First-principles data

With PBEsol, we obtain for ordered In₀.₈₇₅Al₀.₁₂₅N in Cm a formation energy per atom of -0.15 eV/atom.

With MACE-MPA-0 (machine-learned potential), we obtain for Ba2ZrPbO6 in Fm-3m a formation energy per atom of -2.62 eV/atom.

With PBEsol, we obtain for ordered TlCl₀.₅Br₀.₅ in P4/mmm a formation energy per atom of -0.91 eV/atom.

With r2SCAN, we obtain for Sn₃MgO₄ in I4mm (remark: doubtful: it includes the strain energy of another functional's geometry) a formation energy per atom of -1.70 eV/atom.

With PBEsol, we obtain for ordered ZnS₀.₅Te₀.₅ in Cm a formation energy per atom of -0.54 eV/atom.

With RPBE, we obtain for ordered CdS₀.₈₇₅Se₀.₁₂₅ in P3m1 (remark: doubtful: it includes the strain energy of another functional's geometry) a formation energy per atom of -0.53 eV/atom.

With TPSS, we obtain for MgS in P6₃mc a formation energy per atom of -1.50 eV/atom. Measurements on MgS (Fm-3m) find a formation enthalpy of -347 kJ/mol (298 K).

With MACE-MPA-0 (machine-learned potential), we obtain for MoNbTiSi₆ in P2 a formation energy per atom of -0.54 eV/atom.

With PET-OMat-S (machine-learned potential), we obtain for CaZrAl8 in C2/m a formation energy per atom of -0.15 eV/atom.

Calculations on ordered Ge₀.₅Si₀.₅O₂ in Pmma with SevenNet-l3i5 (machine-learned potential) yield a formation energy per atom of -2.13 eV/atom.

Calculations on WHfCs₂Cl₆ in P3̄m1 with PBE yield a formation energy per atom of -1.30 eV/atom.

With r2SCAN, we obtain for TiTa2NbO8 in Imm2 (remark: doubtful: it includes the strain energy of another functional's geometry) a formation energy per atom of -2.96 eV/atom.